Q: What does PBEsol give for the (10-10) surface of ZrNiGe (P63mc) (10.6 Å film)?
A: The N(E) within ~0.2 eV of EF is 0.700 states/eV per atom.

Q: What does rev-vdW-DF2 give for the (010) surface of Mg2PdAu6 (C2/m) (7.9 Å film) (remark: doubtful)?
A: The N(E) within ~0.2 eV of EF is 0.350 states/eV per atom.

Task: estimate the PBEsol result for the (001) Pd8 Pt1 Sn2 surface (Immm, #71) (11.8-Å-thick slab).
Answer: N(E) within ~0.2 eV of EF 0.637 states/eV per atom

Task: estimate the r²SCAN+D3(BJ) result for the (10-10) surface of Ag5Cu4 (P31m) (16.5 Å film).
Answer: N(E) within ~0.2 eV of EF 0.265 states/eV per atom

Q: What does HSE06+D3(BJ) give for a 2D form of C1 Nb2 S1 Se1 (P3m1, #156) (3-layer)?
A: The N(E) within ~0.2 eV of EF is 0.220 states/eV per atom.

Task: estimate the optB88-vdW result for the (110) surface of W3GeSi5 (I4mm) (9.1 Å film).
Answer: N(E) within ~0.2 eV of EF 0.484 states/eV per atom

Task: estimate the HSE06 result for the (100) surface of Co2Pd6Ni (Fmmm) (5.7 Å film) (remark: doubtful: the cells may be in different spin or electronic states, so their differences needn't come from the stated change).
Answer: N(E) within ~0.2 eV of EF 0.271 states/eV per atom, spin polarisation in the vicinity of the Fermi level -0.05 % and maximum spin magnetic moment on a single atom 2.508 μ_B

Q: What does r2SCAN give for the (110) Ir4 Ni1 Rh5 surface (P4/mmm, #123) (5.7-Å-thick slab)?
A: The N(E) within ~0.2 eV of EF is 1.375 states/eV per atom, the spin polarisation in the vicinity of the Fermi level is -4.76 % and the maximum spin magnetic moment on a single atom is 0.892 μ_B.

Task: estimate the r2SCAN result for the (112̄0) Au1 Pd1 Sb1 Sn1 surface (P3m1, #156) (6.3-Å-thick slab).
Answer: N(E) within ~0.2 eV of EF 0.609 states/eV per atom

Task: estimate the PBEsol result for a (110) film of RuNi2Cu2Al5 (about 8 Å thick (on the ordered crystal's own axes), with Pt for the outermost Al).
Answer: N(E) within ~0.2 eV of EF 0.640 states/eV per atom

Task: estimate the HISS result for the (100) In1 Pd1 surface (C2/m, #12) (12.2-Å-thick slab).
Answer: N(E) within ~0.2 eV of EF 0.365 states/eV per atom

Q: What does HISS+SOC give for N1 Zn1 Zr2 (R3̄m, #166)?
A: The N(E) within ~0.2 eV of EF is 0.320 states/eV per atom and the mean Fermi velocity ⟨vF⟩ is 5.443 10⁵ m/s.

Task: estimate the HISS result for Ba3 Ge2 In4 (C2/m, #12).
Answer: N(E) within ~0.2 eV of EF 0.127 states/eV per atom

Q: What does SG4 give for the (010) Cu5 Pd1 Zn6 surface (Cmmm, #65) (5.7-Å-thick slab)?
A: The N(E) within ~0.2 eV of EF is 0.346 states/eV per atom.

Task: estimate the r²SCAN+rVV10 result for the (112̄0) Ag1 Al2 Cu4 Ni1 surface (R3m, #160) (8.3-Å-thick slab) (remark: doubtful).
Answer: N(E) within ~0.2 eV of EF 0.382 states/eV per atom

Q: What does HSE06 give for the (100) surface of In2Te (C2/m) (12.5 Å film)?
A: The N(E) within ~0.2 eV of EF is 0.184 states/eV per atom.

Task: estimate the OFR2 result for the (101) Ga4 Rh5 Ti1 surface (P4/mmm, #123) (11.5-Å-thick slab).
Answer: N(E) within ~0.2 eV of EF 0.533 states/eV per atom

Task: estimate the r2SCAN result for the (100) B1 Ca1 Ir1 surface (C2/m, #12) (3.5-Å-thick slab) (remark: doubtful).
Answer: N(E) within ~0.2 eV of EF 0.425 states/eV per atom

Task: estimate the r2SCAN result for the (101) Pt2 Rh5 surface (I4/mmm, #139) (8.0-Å-thick slab).
Answer: N(E) within ~0.2 eV of EF 1.632 states/eV per atom

Q: What does r2SCAN give for the (101̄0) Al2 Fe3 Ge1 surface (P6₃/mmc, #194) (4.2-Å-thick slab)?
A: The N(E) within ~0.2 eV of EF is 0.550 states/eV per atom, the spin polarisation in the vicinity of the Fermi level is -54.04 % and the maximum spin magnetic moment on a single atom is 2.795 μ_B.

Q: What does r2SCAN give for the (110) Al2 Co3 Cu1 surface (P4mm, #99) (7.9-Å-thick slab)?
A: The N(E) within ~0.2 eV of EF is 0.656 states/eV per atom, the spin polarisation in the vicinity of the Fermi level is -52.77 % and the maximum spin magnetic moment on a single atom is 1.836 μ_B.

Q: What does HSE06 give for Co3 Ni1 Ru2 (P3m1, #156) (remark: doubtful: the cells may be in different spin or electronic states, so their differences needn't come from the stated change)?
A: The N(E) within ~0.2 eV of EF is 0.427 states/eV per atom and the spin polarisation in the vicinity of the Fermi level is -14.49 %.

Q: What does r2SCAN give for Ag1 Ga2 Pt3 (P4/mmm, #123)?
A: The N(E) within ~0.2 eV of EF is 0.337 states/eV per atom.

Task: estimate the PBEsol result for the (101̄0) Sc1 Ti2 Zn6 surface (P6/mmm, #191) (19.1-Å-thick slab).
Answer: N(E) within ~0.2 eV of EF 0.958 states/eV per atom